With a study of an altermagnet's splitting in HSE06 (with r²SCAN's k-mesh correction), we obtain for Ca2 Fe2 O5 (Pmc21) (remark: from a coarse k-mesh) a mean AM spin splitting at the HSE06 level of 0.038 eV.